Crystal & Space group & Functional & Result \\
\hline
NiRh$_{3}$SbO$_{8}$ & R$\bar{3}$m, #166 & r²SCAN+U & largest atomic moment 1.73 μB; magnetisation 0.00 T; lead of parallel spins over the best other order -6 meV per magnetic atom \\
K3Na(SeO4)2 & C2/c & DFT-r2SCAN & magnetic moment 0.00 μB/atom \\